orthorhombic Cl2 O1 Te1 [Pca2₁, orthorhombic] by HSE06+D3(BJ) (remark: doubtful: it relaxed to a cell whose proportions differ from the given one's by over 8%; without LO-TO splitting) -> highest-frequency Γ mode without LO–TO splitting 765 cm^-1
orthorhombic Ag5 P2 Pt1 Y2 [Fmm2, orthorhombic] by PET-MAD-S 1.6 (machine-learned potential) -> heat of formation -0.54 eV per atom
zinc-blende strontia by hybrid DFT (HSE06) -> theoretical smallest direct gap 4.583 eV; vs observed: SrO (NaCl structure, Fm-3m): smallest direct gap = 5.79 eV (2 K, at X)
Fe6In5Pb [Immm] by PET-OMat-S (machine-learned potential) -> cell volume per atom 18.5 Å3/atom
tetragonal magnesium boron nitride [P4/mmm, tetragonal], optimization started from an orthorhombic Pmmm cell by DD-RSH-CAM -> theoretical smallest direct gap 2.107 eV
tetragonal C1 Fe1 Mg1 Ni2 [P4/mmm, tetragonal], -1% uniaxial deformation along [100] by PBEsol+DMFT -> maximum dynamically screened moment of a d shell in the paramagnetic state 0.760 Bohr magnetons, largest instantaneous d-shell magnetic moment 1.827 Bohr magnetons, ratio of the quasiparticle effective mass to the band mass 1.887
CuAl6 [C2/m] by DFT (r2SCAN) -> cell length a 9.365 Å, b lattice parameter 2.787 Å, lattice parameter c 8.181 Å, calculated density 3.513 g/cm^3, ⟨dNN⟩ 2.679 Å, β (conventional cell) 93.39 °
monoclinic As4 V1 [C2/c, monoclinic] by PBEsol+DMFT -> maximum dynamically screened moment of a d shell in the paramagnetic state 0.690 Bohr magnetons, largest instantaneous d-shell magnetic moment 2.026 Bohr magnetons, ratio of the quasiparticle effective mass to the band mass 1.674
tetragonal ordered CsNa₀.₅Li₀.₅Te [P4̄m2, tetragonal] by DFT (PBEsol) -> cell volume per atom 36.8 Å3/atom
hexagonal As2 Ba1 Hf1 [P6₃/mmc, hexagonal] by hybrid DFT (HSE06) (remark: without LO-TO splitting) -> highest-frequency Γ mode without LO–TO splitting 207 cm^-1
tetragonal Al1 B1 O4 Zn1 [I4̄, tetragonal], +1.6% biaxial strain parallel to (001), zero out-of-plane strain by r²SCAN+D4 -> static k value 7.0
tetragonal Be1 Cd2 S4 Zn1 [P4̄2m, tetragonal] by PBEsol+D3(BJ) -> speed of sound (shear waves, polycrystal) 2.471 km s⁻¹, elastic-constant Debye temperature TD 305.5 K
cubic F6 Fe1 V1 [Fm3̄m, cubic] by DFT (PBEsol) (remark: not the ground state; doubtful: the cells may be in different spin or electronic states, so their differences needn't come from the stated change) -> density of states within about 0.2 eV of the Fermi energy 1.606 states/eV per atom, spin polarization P close to the Fermi level 27.03 %
trigonal Ge1 Hg1 S1 [P3m1, trigonal] by DFT (PBEsol) -> cell volume per atom 22.0 Å3/atom
YInSe2S [Cc] by SevenNet-0 (machine-learned potential) -> cell volume per atom 27.1 Å3/atom
cubic ordered Cs₀.₅Rb₀.₅VN₂ [F4̄3m, cubic] by DFT (PBEsol) (remark: doubtful) -> static k value 63.8